Relaxed structures from a DFT study of InMe3 adsorbed on α-cristobalite SiO2(101) with 4.9 Cl per nm²

They can include metastable forms and reference structures, such as a clean host or a free molecule. Learned potentials proposed many of the starting structures, and made any amorphous part.

A slab (C3Cl8H17InO56Si32), relaxed in r2SCAN+rVV10 with the first 40 atoms held:
117
Lattice="12.8567 0 0 -2.0524 12.6918 0 0 0 30" pbc="T T F"
H 7.08 2.814 5
H 3.353 5.987 5
H -0.375 9.16 5
H 8.755 12.333 5
H 1.73 0.184 5.474
H 10.859 3.357 5.474
H 7.132 6.53 5.474
H 3.405 9.703 5.474
O 5.86 1.102 6.332
O 2.133 4.275 6.332
O 11.262 7.448 6.332
O 7.535 10.621 6.332
Si 6.589 2.542 6.355
Si 2.862 5.715 6.355
Si -0.866 8.888 6.355
Si 8.264 12.061 6.355
Si 2.254 0.294 6.843
O 9.267 0.518 6.773
Si 11.383 3.467 6.843
O 5.539 3.691 6.773
Si 7.656 6.64 6.843
O 1.812 6.864 6.773
Si 3.929 9.813 6.843
O 10.941 10.037 6.773
O 0 2.816 6.898
O 9.129 5.989 6.898
O 5.402 9.162 6.898
O 1.675 12.335 6.898
Si 5.232 0.017 7.345
O 2.383 1.84 7.29
Si 1.505 3.19 7.345
O 11.512 5.013 7.29
Si 10.634 6.363 7.345
O 7.785 8.186 7.29
Si 6.907 9.536 7.345
O 4.058 11.358 7.29
O 7.806 2.577 7.414
O 4.078 5.75 7.414
O 0.351 8.923 7.414
O 9.48 12.096 7.414
Si 9.103 1.719 7.844
Si 5.376 4.891 7.842
Si 1.649 8.065 7.842
Si 10.778 11.237 7.843
O 10.408 2.673 7.866
O 6.679 5.847 7.865
O 2.953 9.02 7.865
O -0.775 12.192 7.865
O 5.26 0.644 8.835
O 1.54 3.824 8.833
O 10.664 6.999 8.833
O 6.952 10.157 8.835
O 8.903 1.123 9.33
O 5.183 4.281 9.321
O 1.447 7.46 9.322
O 10.574 10.638 9.325
Si 1.038 3.555 10.343
Si 10.166 6.731 10.344
Si 6.447 9.91 10.345
Si 4.766 0.391 10.35
O 0.307 2.114 10.356
O 9.44 5.287 10.36
O 5.703 8.48 10.402
O 1.989 11.642 10.401
O 5.411 11.082 10.737
O 11.034 0.619 10.814
Si 9.559 1.276 10.799
O 3.726 1.544 10.781
O 7.313 3.789 10.814
Si 5.838 4.449 10.789
O -0.008 4.702 10.781
O 3.586 6.961 10.792
Si 2.11 7.618 10.788
O 9.122 7.879 10.79
O -0.142 10.139 10.788
Si -1.618 10.793 10.79
O 9.704 2.828 11.225
O 5.991 6.008 11.178
O 2.255 9.173 11.197
O -1.475 12.349 11.202
Si 12.528 0.982 11.309
Si 8.801 4.16 11.316
Si 5.069 7.32 11.321
Si 1.34 10.492 11.323
O 6.021 0.464 11.364
O 2.28 3.614 11.372
O 11.416 6.788 11.364
O 7.692 9.973 11.37
Si 3.569 2.761 11.837
O 4.881 3.696 11.839
Si -0.159 5.925 11.832
O 1.16 6.85 11.835
Si 8.97 9.104 11.84
O 10.293 10.023 11.839
Si 5.238 12.271 11.818
O 8.61 0.508 11.853
Cl 12.489 1.649 13.22
Cl 8.77 4.827 13.225
Cl 4.999 7.893 13.257
Cl 1.252 11.093 13.252
Cl 4.927 11.496 13.649
Cl 3.31 2.074 13.712
Cl -0.43 5.249 13.71
Cl 8.694 8.429 13.716
H 7.13 2.084 13.818
H 8.127 12 13.811
C 7.351 2.067 14.888
C 8.16 12.222 14.88
In 9.43 1.525 15.244
H 9.191 12.142 15.223
H 6.681 1.341 15.35
H 7.14 3.057 15.291
H 7.554 11.469 15.389
H 10.488 4.012 15.794
H 11.769 2.802 16.021
C 10.711 3.015 16.175
H 10.52 3.019 17.251

A slab (C3Cl8H17InO56Si32), relaxed in r2SCAN+rVV10 with the first 40 atoms held:
117
Lattice="12.8567 0 0 -2.0524 12.6918 0 0 0 30" pbc="T T F"
H 7.08 2.814 5
H 3.353 5.987 5
H -0.375 9.16 5
H 8.755 12.333 5
H 1.73 0.184 5.474
H 10.859 3.357 5.474
H 7.132 6.53 5.474
H 3.405 9.703 5.474
O 5.86 1.102 6.332
O 2.133 4.275 6.332
O 11.262 7.448 6.332
O 7.535 10.621 6.332
Si 6.589 2.542 6.355
Si 2.862 5.715 6.355
Si -0.866 8.888 6.355
Si 8.264 12.061 6.355
Si 2.254 0.294 6.843
O 9.267 0.518 6.773
Si 11.383 3.467 6.843
O 5.539 3.691 6.773
Si 7.656 6.64 6.843
O 1.812 6.864 6.773
Si 3.929 9.813 6.843
O 10.941 10.037 6.773
O 0 2.816 6.898
O 9.129 5.989 6.898
O 5.402 9.162 6.898
O 1.675 12.335 6.898
Si 5.232 0.017 7.345
O 2.383 1.84 7.29
Si 1.505 3.19 7.345
O 11.512 5.013 7.29
Si 10.634 6.363 7.345
O 7.785 8.186 7.29
Si 6.907 9.536 7.345
O 4.058 11.358 7.29
O 7.806 2.577 7.414
O 4.078 5.75 7.414
O 0.351 8.923 7.414
O 9.48 12.096 7.414
Si 9.103 1.718 7.843
Si 5.376 4.892 7.844
Si 1.649 8.064 7.842
Si 10.778 11.238 7.842
O 10.407 2.673 7.866
O 6.68 5.846 7.866
O 2.952 9.02 7.865
O -0.775 12.193 7.865
O 5.277 0.637 8.835
O 1.533 3.817 8.835
O 10.67 6.997 8.833
O 6.937 10.171 8.833
O 8.9 1.119 9.325
O 5.177 4.296 9.33
O 1.456 7.454 9.322
O 10.577 10.634 9.322
Si 4.772 0.393 10.346
Si 10.166 6.73 10.342
Si 6.439 9.906 10.345
O 0.313 2.125 10.403
Si 1.039 3.565 10.35
O 9.434 5.29 10.355
O 5.711 8.463 10.363
O 1.974 11.656 10.405
O 3.737 1.566 10.736
O 11.04 0.621 10.789
Si 9.564 1.275 10.79
O 7.307 3.793 10.816
Si 5.832 4.45 10.799
O -0.002 4.719 10.78
O 3.586 6.962 10.817
Si 2.111 7.623 10.789
O 9.121 7.878 10.78
O -0.142 10.135 10.794
Si -1.617 10.792 10.788
O 5.396 11.056 10.789
O 9.708 2.832 11.199
O 5.978 6.003 11.223
O 2.264 9.182 11.177
O -1.472 12.347 11.197
Si 12.522 0.974 11.325
Si 8.801 4.156 11.308
Si 5.074 7.334 11.318
Si 1.342 10.493 11.322
O 6.017 0.457 11.371
O 2.293 3.639 11.364
O 11.408 6.787 11.372
O 7.688 9.963 11.365
O 8.618 0.508 11.841
Si 3.563 2.755 11.818
Si -0.159 5.935 11.837
O 1.152 6.871 11.839
Si 8.97 9.1 11.832
O 10.289 10.024 11.835
Si 5.243 12.28 11.84
O 4.882 3.685 11.854
Cl 8.765 4.822 13.22
Cl 5.044 7.996 13.228
Cl 12.434 1.573 13.253
Cl 1.272 11.063 13.259
Cl 3.252 1.979 13.648
Cl -0.417 5.248 13.712
Cl 8.699 8.422 13.709
Cl 4.967 11.603 13.715
H 6.451 2.486 13.805
H 3.4 5.257 13.827
C 6.486 2.704 14.875
C 3.626 5.239 14.896
H 7.518 2.621 15.216
In 5.706 4.7 15.245
H 3.414 6.228 15.303
H 5.88 1.952 15.382
H 2.959 4.511 15.36
H 6.752 7.188 15.82
H 8.046 5.985 16.005
C 6.989 6.186 16.178
H 6.815 6.168 17.258

A slab (C3Cl8H17InO56Si32), relaxed in r2SCAN+rVV10 with the first 40 atoms held:
117
Lattice="12.8567 0 0 -2.0524 12.6918 0 0 0 30" pbc="T T F"
H 7.08 2.814 5
H 3.353 5.987 5
H -0.375 9.16 5
H 8.755 12.333 5
H 1.73 0.184 5.474
H 10.859 3.357 5.474
H 7.132 6.53 5.474
H 3.405 9.703 5.474
O 5.86 1.102 6.332
O 2.133 4.275 6.332
O 11.262 7.448 6.332
O 7.535 10.621 6.332
Si 6.589 2.542 6.355
Si 2.862 5.715 6.355
Si -0.866 8.888 6.355
Si 8.264 12.061 6.355
Si 2.254 0.294 6.843
O 9.267 0.518 6.773
Si 11.383 3.467 6.843
O 5.539 3.691 6.773
Si 7.656 6.64 6.843
O 1.812 6.864 6.773
Si 3.929 9.813 6.843
O 10.941 10.037 6.773
O 0 2.816 6.898
O 9.129 5.989 6.898
O 5.402 9.162 6.898
O 1.675 12.335 6.898
Si 5.232 0.017 7.345
O 2.383 1.84 7.29
Si 1.505 3.19 7.345
O 11.512 5.013 7.29
Si 10.634 6.363 7.345
O 7.785 8.186 7.29
Si 6.907 9.536 7.345
O 4.058 11.358 7.29
O 7.806 2.577 7.414
O 4.078 5.75 7.414
O 0.351 8.923 7.414
O 9.48 12.096 7.414
Si 9.103 1.718 7.843
Si 5.376 4.892 7.844
Si 1.649 8.064 7.842
Si 10.778 11.238 7.842
O 10.407 2.673 7.866
O 6.68 5.846 7.866
O 2.952 9.02 7.865
O -0.775 12.193 7.865
O 5.276 0.637 8.835
O 1.532 3.817 8.835
O 10.669 6.996 8.833
O 6.936 10.173 8.832
O 8.9 1.119 9.324
O 5.176 4.297 9.331
O 1.456 7.454 9.321
O 10.577 10.634 9.323
Si 4.771 0.393 10.346
Si 10.166 6.73 10.343
Si 6.438 9.906 10.343
O 0.313 2.126 10.403
Si 1.038 3.566 10.35
O 9.434 5.29 10.359
O 5.712 8.462 10.357
O 1.973 11.656 10.405
O 3.736 1.566 10.737
O 11.04 0.621 10.789
Si 9.564 1.275 10.79
O 7.307 3.794 10.815
Si 5.831 4.45 10.799
O -0.002 4.72 10.78
O 3.585 6.963 10.816
Si 2.111 7.623 10.789
O 9.121 7.878 10.78
O -0.142 10.135 10.795
Si -1.618 10.792 10.789
O 5.394 11.053 10.791
O 9.706 2.831 11.201
O 5.977 6.003 11.225
O 2.264 9.182 11.177
O -1.473 12.347 11.197
Si 12.522 0.975 11.325
Si 8.8 4.156 11.311
Si 5.074 7.335 11.315
Si 1.341 10.494 11.322
O 6.017 0.457 11.37
O 2.293 3.64 11.363
O 11.409 6.789 11.372
O 7.687 9.962 11.364
O 8.618 0.506 11.839
Si 3.563 2.755 11.818
Si -0.159 5.936 11.837
O 1.152 6.871 11.84
Si 8.969 9.1 11.832
O 10.288 10.025 11.836
Si 5.242 12.279 11.84
O 4.882 3.685 11.854
Cl 8.76 4.816 13.223
Cl 5.045 8.007 13.222
Cl 12.434 1.574 13.253
Cl 1.272 11.063 13.26
Cl 3.251 1.981 13.649
Cl -0.42 5.249 13.711
Cl 8.696 8.422 13.709
Cl 4.964 11.61 13.718
H 3.346 5.285 13.767
H 6.421 2.538 13.868
C 3.546 5.283 14.841
C 6.433 2.783 14.932
In 5.625 4.778 15.242
H 3.309 6.273 15.23
H 7.459 2.721 15.295
H 2.878 4.55 15.297
H 5.825 2.037 15.447
H 6.622 7.286 15.85
H 7.947 6.108 15.962
C 6.891 6.281 16.173
H 6.753 6.229 17.256

A slab (C3Cl8H17InO56Si32), relaxed in r2SCAN+rVV10 with the first 40 atoms held:
117
Lattice="12.8567 0 0 -2.0524 12.6918 0 0 0 30" pbc="T T F"
H 7.08 2.814 5
H 3.353 5.987 5
H -0.375 9.16 5
H 8.755 12.333 5
H 1.73 0.184 5.474
H 10.859 3.357 5.474
H 7.132 6.53 5.474
H 3.405 9.703 5.474
O 5.86 1.102 6.332
O 2.133 4.275 6.332
O 11.262 7.448 6.332
O 7.535 10.621 6.332
Si 6.589 2.542 6.355
Si 2.862 5.715 6.355
Si -0.866 8.888 6.355
Si 8.264 12.061 6.355
Si 2.254 0.294 6.843
O 9.267 0.518 6.773
Si 11.383 3.467 6.843
O 5.539 3.691 6.773
Si 7.656 6.64 6.843
O 1.812 6.864 6.773
Si 3.929 9.813 6.843
O 10.941 10.037 6.773
O 0 2.816 6.898
O 9.129 5.989 6.898
O 5.402 9.162 6.898
O 1.675 12.335 6.898
Si 5.232 0.017 7.345
O 2.383 1.84 7.29
Si 1.505 3.19 7.345
O 11.512 5.013 7.29
Si 10.634 6.363 7.345
O 7.785 8.186 7.29
Si 6.907 9.536 7.345
O 4.058 11.358 7.29
O 7.806 2.577 7.414
O 4.078 5.75 7.414
O 0.351 8.923 7.414
O 9.48 12.096 7.414
Si 9.104 1.718 7.842
Si 5.376 4.891 7.843
Si 1.649 8.064 7.843
Si 10.778 11.238 7.843
O 10.407 2.674 7.866
O 6.679 5.847 7.865
O 2.953 9.02 7.865
O -0.774 12.193 7.865
O 5.264 0.642 8.837
O 1.539 3.827 8.832
O 10.665 6.989 8.836
O 6.942 10.163 8.836
O 8.906 1.111 9.322
O 5.179 4.285 9.324
O 1.451 7.458 9.323
O 10.58 10.638 9.325
Si 1.048 3.553 10.344
Si 10.175 6.723 10.349
Si 6.449 9.898 10.348
Si 4.776 0.381 10.352
O 0.332 2.106 10.361
O 9.45 5.282 10.391
O 5.725 8.458 10.389
O 2.001 11.632 10.399
O 11.055 0.613 10.784
Si 9.578 1.266 10.783
O 3.732 1.53 10.788
O 7.321 3.782 10.791
Si 5.846 4.44 10.788
O -0.003 4.693 10.792
O 3.595 6.957 10.79
Si 2.118 7.611 10.788
O 9.126 7.871 10.782
O -0.132 10.134 10.787
Si -1.608 10.789 10.79
O 5.4 11.045 10.781
O 9.717 2.818 11.2
O 5.993 5.995 11.197
O 2.262 9.165 11.201
O -1.467 12.34 11.213
Si 12.539 0.978 11.309
Si 8.803 4.139 11.323
Si 5.078 7.313 11.319
Si 1.35 10.486 11.325
O 6.033 0.453 11.365
O 2.299 3.618 11.363
O 11.429 6.792 11.362
O 7.701 9.969 11.367
O 8.638 0.486 11.832
Si 3.576 2.754 11.835
O 4.897 3.675 11.84
Si -0.152 5.922 11.835
O 1.172 6.839 11.836
Si 8.977 9.094 11.828
O 10.301 10.01 11.833
Si 5.255 12.271 11.825
Cl 12.463 1.639 13.215
Cl 8.729 4.745 13.249
Cl 5.004 7.926 13.245
Cl 1.267 11.09 13.252
Cl 3.298 2.075 13.711
Cl -0.434 5.259 13.716
Cl 8.69 8.416 13.705
Cl 4.991 11.588 13.706
H 9.39 1.419 14.248
H 10.347 11.287 14.162
C 10.177 11.374 15.237
C 9.468 1.228 15.32
In 8.102 11.885 15.646
H 10.838 12.158 15.611
H 10.18 1.946 15.732
H 6.575 9.621 15.728
H 10.444 10.424 15.7
H 8.49 1.395 15.771
C 6.791 10.373 16.489
H 5.849 10.8 16.833
H 7.279 9.867 17.324

The free adsorbate (C3H9In), relaxed in r2SCAN+rVV10:
13
C3H9In
In 0.014 0.006 0.005
C -2.053 0.492 -0.444
H -2.706 -0.362 -0.261
H -2.138 0.753 -1.501
H -2.401 1.342 0.142
C 1.325 1.511 0.853
H 1.242 1.484 1.942
H 1.046 2.511 0.523
H 2.367 1.324 0.592
C 0.74 -1.996 -0.405
H 1.796 -2.105 -0.16
H 0.169 -2.725 0.173
H 0.599 -2.234 -1.46
